- a-In–Ga–Zn–O with cation ratio In:Ga:Zn = 1:3:6, Ga atom (neighbours O at 1.86, 1.93 and 1.94 Å; nearest metal Zn at 2.84 Å; 1.7 Å from the defect) with the most spin in its sphere at an O vacancy (charge +1; the missing O was bonded to 1 Ga and 3 Zn; nearest metals Ga at 1.7 Å, Zn at 2.1 Å, Zn at 2.4 Å, Zn at 2.7 Å and Zn at 3.3 Å): r2SCAN (remark: a learned potential made the glass; this form is never the stable one in HSE06) s contribution to the local spin moment in the PAW sphere 0.140 electrons, p-orbital spin population in the atom's PAW sphere 0.088 electrons, on-site d spin population (PAW sphere) 0.005 electrons
- polar orthorhombic (Pca21) ZrO2 with Ba on 3.12% of the cation sites and Nb on 6.25% of the cation sites, stress-free, one quasi-random Zr29Nb2BaO64 cell, single domain, axis 1 the long one and 3 along the polarization as counted from fluorite: r2SCAN (remark: not checked against measurements) elastic constant C44 79 GPa, elastic constant C55 75 GPa, elastic constant C66 110 GPa